r2SCAN+rVV10 run on Rb3SrMg2Cl9 (P-3m1) finished: distance to the convex hull = 34 meV per atom, cohesive energy Ec = 3.73 eV/atom, density = 2.85 g/cc
r²SCAN run on Zr2CuAs (P21/m) finished: second-order elastic constant C11 = 265 GPa, second-order elastic constant C12 = 90.0 GPa, second-order elastic constant C13 = 85.7 GPa, second-order elastic constant C22 = 240 GPa, second-order elastic constant C23 = 108 GPa, second-order elastic constant C33 = 212 GPa
r2SCAN+rVV10 run on RbCePdTe3 (P21/m) finished: magnitude of the Ce spin magnetic moment with spin-orbit coupling = 0.31 μB
r²SCAN run on Fe2Rh3Cu (P-3m1) finished: E_f = -0.17 eV/atom
r²SCAN run on TiRu5Ga4 (P4/mmm) finished: unscreened Drude plasma energy = 5.66 eV, minimum Drude plasma frequency over polarization directions = 4.09 eV, lowest plasmon energy = 19.62 eV, solar absorptance αs (opaque) = 43 %, daylight transmittance of a 10 nm film = 31 %, width of the energy range where the principal components of Re ε differ in sign = 0.00 eV
r2SCAN+rVV10 shifted to the HSE06 gap run on Na3Fe(NH3)(CN)5·7H2O (P-1) finished: direct optical absorption onset E_onset at 1 μm⁻¹ = 5.57 eV, computed excess of the optical onset over the energy gap = 0.06 eV, direct optical absorption onset E_onset at 10 μm⁻¹ = 5.78 eV, α_direct at λ = 589 nm = 0.00 per μm, maximum theoretical PV efficiency for a 0.5-micrometer-thick absorber (direct absorption only) = 0.0 %
HSE run on perovskite TmCoO3 (remark: 4f levels left out) finished: computed E_gap = 3.24 eV
r²SCAN run on PdAgAu (I4mm) finished: R(450 nm) = 53 %, R(550 nm) = 60 %, R(633 nm) = 62 %, R(650 nm) = 62 %
r²SCAN run on YZrZn2 (P4/mmm) finished: volume = 20.3 Å^3/atom
r²SCAN run on Fe5Co2 (R-3m) finished: m(Co) = 1.94 μB
HSE run on SrYScTe4 (P2/m) finished: computed E_gap = 1.02 eV
r²SCAN run on Cu2SeCl2 (C2/c) finished: width of the energy range where the principal components of Re ε differ in sign = 0.11 eV, mean imaginary part of the interband dielectric function from 800 to 2500 nm = 16
r²SCAN run on NiMn2N2 (I4/mmm) finished: incompressibility = 178 GPa
r2SCAN+rVV10 run on BaPbI4 (C2/m) finished: distance to the convex hull = 61 meV per atom, cohesive energy Ec = 3.21 eV/atom, density = 5.04 g/cc, formation energy per atom including spin-orbit coupling = -1.300 eV/atom
r2SCAN+rVV10 run on PbYInBr6 (P-31c) finished: 5p-projected electron count per In site in the occupied bands = 0.8, 4p-projected electron count per Br site in the occupied bands = 5.4, occupied Br 4p band center relative to the valence band maximum = -2.41 eV
r²SCAN run on ScNbW4 (F-43m) finished: real part ε1 of the complex permittivity for 633 nm light = 8.8, optical dielectric constant (imaginary part, 633 nm) = 33